When NbTeF2 (P4/mmm) is calculated with PBEsol, the formation energy from the elements is -1.8 eV atom⁻¹.